Simulation summary

When MgBeTe2 (I-42d) is calculated with HSE06, the formation energy from the elements is -0.73 eV per atom.
When Sc3Ni8Pt (R3m) is calculated with r2SCAN, the formation energy from the elements is -0.49 eV per atom.
We ran r2SCAN on FeWN2 (P6_3/mmc) and found that its formation energy from the elements is -0.40 eV per atom.
When Sr5Ti2O9 (I4/mmm) is calculated with r²SCAN+U, the formation energy from the elements is -3.30 eV per atom.
When CsRbSn2O3 (R-3m) is calculated with HSE06, the formation energy from the elements is -1.40 eV per atom.
When Hf4Zr8C8S5 (R3m) is calculated with r2SCAN, the formation energy from the elements is -1.34 eV per atom.
When ZrNb21S36F7 (Cm) (no spin) is calculated with r²SCAN+rVV10, the formation energy from the elements is -1.56 eV per atom.
When Ni8CrNb15O48 (P1) is calculated with r²SCAN+U, the formation energy from the elements is -2.57 eV per atom.